Calculated properties

Crystal  Symmetry  Method  Remark  Result
strontium orthosilicate (Sr2SiO4)  Fddd  MACE-MPA-0 (machine-learned potential)  -  GH 35.03 GPa; polycrystalline Young's modulus (Hill) 92.22 GPa; VRH Poisson's ratio 0.316; polycrystalline longitudinal elastic wave velocity vl 5.682 km/s; isotropic aggregate VS 2.945 km/s; Debye temperature ΘD from the average sound velocity 391.9 K
BaPt4In6  I-42m  PET-MAD-S 1.6 (machine-learned potential)  -  GH 44.40 GPa; polycrystalline Young's modulus (Hill) 114.9 GPa; C11 162.6 GPa; C12 43.62 GPa; C13 63.12 GPa; C33 176.9 GPa
Ta2MoCrN4  P-6m2  PET-OMat-S (machine-learned potential)  -  GH 183.7 GPa; polycrystalline Young's modulus (Hill) 457.5 GPa; C11 488.4 GPa; C12 179.3 GPa; C13 176.2 GPa; C33 682.7 GPa
In3PAs2  I-4m2  PBEsol  -  GH 28.34 GPa; polycrystalline Young's modulus (Hill) 73.47 GPa; C11 104.0 GPa; C12 28.74 GPa; C13 47.66 GPa; C33 84.27 GPa
CuNi2AlTe4  I-4  PET-OMat-S (machine-learned potential)  -  GH 9.70 GPa; polycrystalline Young's modulus (Hill) 27.58 GPa; maximum zone-centre vibrational frequency of the computational cell 280.6 cm⁻¹; Cu3AlTe4–Ni3AlTe4 mixing energy (I-42m endmembers as reference) 3.613 meV per atom; VRH Poisson's ratio 0.422; polycrystalline longitudinal elastic wave velocity vl 3.508 km/s
half-Heusler ZrRhSb  -  PET-MAD-S 1.6 (machine-learned potential)  -  GH 61.97 GPa; polycrystalline Young's modulus (Hill) 161.3 GPa; C11 214.3 GPa; C12 95.90 GPa; C44 63.88 GPa; VRH Poisson's ratio 0.301
Ba6Sr8Ni  R-3  MACE-MPA-0 (machine-learned potential)  -  GH 7.00 GPa; polycrystalline Young's modulus (Hill) 17.69 GPa; C11 22.68 GPa; C12 7.76 GPa; C13 6.86 GPa; C33 24.20 GPa
W4Pt5Cu  P4/mmm  MACE-MPA-0 (machine-learned potential)  -  GH 126.2 GPa; polycrystalline Young's modulus (Hill) 326.7 GPa; C11 477.5 GPa; C12 177.2 GPa; C13 174.1 GPa; C33 385.9 GPa
KCrSeTe  R3m  SevenNet-0 (machine-learned potential)  -  GH 17.81 GPa; polycrystalline Young's modulus (Hill) 46.25 GPa; C11 64.75 GPa; C12 29.78 GPa; C13 23.01 GPa; C33 63.56 GPa
Mn6In3GaAl2  Cm  MACE-MPA-0 (machine-learned potential)  doubtful: it relaxed to a cell whose proportions differ from the given one's by over 8%  GH 34.60 GPa; polycrystalline Young's modulus (Hill) 92.41 GPa; maximum zone-centre vibrational frequency of the computational cell 279.2 cm⁻¹; Mn3Ga2Al–Mn3In2Al mixing energy (Cmmm endmembers as reference) 18.11 meV per atom; VRH Poisson's ratio 0.336; polycrystalline longitudinal elastic wave velocity vl 4.429 km/s
Pt5Cu  C2/m  MEAM (force field)  -  GH 60.39 GPa; polycrystalline Young's modulus (Hill) 167.8 GPa; VRH Poisson's ratio 0.390; polycrystalline longitudinal elastic wave velocity vl 4.120 km/s; isotropic aggregate VS 1.753 km/s; Debye temperature ΘD from the average sound velocity 241.2 K
K2NaI3  Immm  PET-OMat-S (machine-learned potential)  -  GH 6.00 GPa; polycrystalline Young's modulus (Hill) 15.31 GPa; VRH Poisson's ratio 0.276; polycrystalline longitudinal elastic wave velocity vl 2.486 km/s; isotropic aggregate VS 1.383 km/s; Debye temperature ΘD from the average sound velocity 131.4 K
Cd3Hg2Zn2S7  R3m  PET-OMat-S (machine-learned potential)  -  GH 19.32 GPa; polycrystalline Young's modulus (Hill) 51.83 GPa; C11 82.02 GPa; C12 38.60 GPa; C13 37.59 GPa; C33 99.65 GPa
SrPdAuSi2  I-4m2  PET-MAD-S 1.6 (machine-learned potential)  -  GH 44.16 GPa; polycrystalline Young's modulus (Hill) 113.8 GPa; C11 148.1 GPa; C12 35.69 GPa; C13 74.84 GPa; C33 149.8 GPa
Ca6Cu14MgZn2Ag  R3m  PET-OMAD-S (machine-learned potential)  -  GH 28.77 GPa; polycrystalline Young's modulus (Hill) 76.41 GPa; maximum zone-centre vibrational frequency of the computational cell 282.9 cm⁻¹; Ca3Cu7MgZn–Ca3Cu7ZnAg mixing energy (R-3m endmembers as reference) -4.138 meV per atom; VRH Poisson's ratio 0.328; polycrystalline longitudinal elastic wave velocity vl 4.367 km/s
InGa3AsPSb2  I212121  PET-OMat-S (machine-learned potential)  -  GH 29.98 GPa; polycrystalline Young's modulus (Hill) 75.01 GPa; maximum zone-centre vibrational frequency of the computational cell 299.8 cm⁻¹; InGa3P2Sb2–InGa3As2Sb2 mixing energy (P-4m2 endmembers as reference) 0.080 meV per atom; VRH Poisson's ratio 0.251; empirical-model Hv 4.527 GPa
Hf4NiGe4  C2/m  PET-OMat-S (machine-learned potential)  -  GH 69.67 GPa; polycrystalline Young's modulus (Hill) 178.1 GPa; VRH Poisson's ratio 0.278; polycrystalline longitudinal elastic wave velocity vl 4.489 km/s; isotropic aggregate VS 2.489 km/s; Debye temperature ΘD from the average sound velocity 318.3 K
Pd4Pt4Sn  I4/mmm  SevenNet-l3i5 (machine-learned potential)  -  GH 44.27 GPa; polycrystalline Young's modulus (Hill) 123.0 GPa; C11 285.8 GPa; C12 121.9 GPa; C13 162.1 GPa; C33 213.4 GPa
Sc3Rh  Pnma  PET-OMat-S (machine-learned potential)  -  GH 23.27 GPa; polycrystalline Young's modulus (Hill) 62.94 GPa; VRH Poisson's ratio 0.352; polycrystalline longitudinal elastic wave velocity vl 4.724 km/s; isotropic aggregate VS 2.254 km/s; Debye temperature ΘD from the average sound velocity 271.2 K
PtPd3As  C2/m  PET-MAD-S 1.6 (machine-learned potential)  -  GH 46.56 GPa; polycrystalline Young's modulus (Hill) 127.2 GPa; maximum zone-centre vibrational frequency of the computational cell 236.5 cm⁻¹; VRH Poisson's ratio 0.365; polycrystalline longitudinal elastic wave velocity vl 4.244 km/s; isotropic aggregate VS 1.954 km/s
Ti4Mn4Co4Sn3Ge  P-43m  MACE-MPA-0 (machine-learned potential)  -  GH 72.18 GPa; polycrystalline Young's modulus (Hill) 185.5 GPa; maximum zone-centre vibrational frequency of the computational cell 285.7 cm⁻¹; TiMnCoGe–TiMnCoSn mixing energy (F-43m endmembers as reference) 14.81 meV per atom; VRH Poisson's ratio 0.285; polycrystalline longitudinal elastic wave velocity vl 5.474 km/s
VNbO4  Pmma  PET-OMat-S (machine-learned potential)  -  GH 24.58 GPa; polycrystalline Young's modulus (Hill) 67.85 GPa; VRH Poisson's ratio 0.380; polycrystalline longitudinal elastic wave velocity vl 6.497 km/s; isotropic aggregate VS 2.856 km/s; Debye temperature ΘD from the average sound velocity 359.2 K
Ca5MgTeS5  Cm  SevenNet-l3i5 (machine-learned potential)  -  GH 25.76 GPa; polycrystalline Young's modulus (Hill) 64.68 GPa; maximum zone-centre vibrational frequency of the computational cell 266.0 cm⁻¹; Ca5MgS6–Ca5MgTe6 mixing energy (C2/m endmembers as reference) 38.06 meV per atom; VRH Poisson's ratio 0.255; polycrystalline longitudinal elastic wave velocity vl 5.160 km/s
Ni3Cu5  Cmmm  EAM (force field)  -  GH 67.84 GPa; polycrystalline Young's modulus (Hill) 173.2 GPa; VRH Poisson's ratio 0.277; polycrystalline longitudinal elastic wave velocity vl 4.960 km/s; isotropic aggregate VS 2.757 km/s; Debye temperature ΘD from the average sound velocity 405.2 K
LuSc5IrO12  P1  MACE-MPA-0+D3(BJ) (machine-learned potential)  -  GH 67.75 GPa; polycrystalline Young's modulus (Hill) 178.5 GPa; maximum zone-centre vibrational frequency of the computational cell 673.5 cm⁻¹; Sc6IrO12–Lu6IrO12 mixing energy (R-3 endmembers as reference) 1.999 meV per atom; VRH Poisson's ratio 0.318; polycrystalline longitudinal elastic wave velocity vl 6.556 km/s
In2AlAs3  C2  PBEsol  -  GH 30.35 GPa; polycrystalline Young's modulus (Hill) 78.10 GPa; VRH Poisson's ratio 0.286; empirical-model Hv 4.583 GPa
In4Hf3O12  P1  MACE-MPA-0 (machine-learned potential)  -  GH 68.11 GPa; polycrystalline Young's modulus (Hill) 181.2 GPa; maximum zone-centre vibrational frequency of the computational cell 705.3 cm⁻¹; VRH Poisson's ratio 0.330; polycrystalline longitudinal elastic wave velocity vl 5.710 km/s; isotropic aggregate VS 2.874 km/s
LaNi2Zn5  Immm  PET-OMat-S (machine-learned potential)  -  GH 25.53 GPa; polycrystalline Young's modulus (Hill) 69.20 GPa; VRH Poisson's ratio 0.355; polycrystalline longitudinal elastic wave velocity vl 3.969 km/s; isotropic aggregate VS 1.881 km/s; Debye temperature ΘD from the average sound velocity 246.1 K
WPd3  Pmmn  SevenNet-0 (machine-learned potential)  -  GH 43.47 GPa; polycrystalline Young's modulus (Hill) 122.0 GPa; VRH Poisson's ratio 0.403; polycrystalline longitudinal elastic wave velocity vl 4.422 km/s; isotropic aggregate VS 1.781 km/s; Debye temperature ΘD from the average sound velocity 242.2 K
BaIrGa2  R-3m  PET-OMat-S (machine-learned potential)  -  GH 23.59 GPa; polycrystalline Young's modulus (Hill) 62.81 GPa; C11 132.5 GPa; C12 71.59 GPa; C13 24.26 GPa; C33 85.57 GPa
Hg3Zn2Te5  I-4m2  PBEsol  -  GH 17.06 GPa; polycrystalline Young's modulus (Hill) 45.42 GPa; C11 71.56 GPa; C12 25.02 GPa; C13 38.07 GPa; C33 58.89 GPa
Zn2Hg2S3Se  Pm  Stillinger-Weber (force field)  -  GH 24.31 GPa; polycrystalline Young's modulus (Hill) 65.47 GPa; maximum zone-centre vibrational frequency of the computational cell 444.5 cm⁻¹; VRH Poisson's ratio 0.346; polycrystalline longitudinal elastic wave velocity vl 4.033 km/s; isotropic aggregate VS 1.955 km/s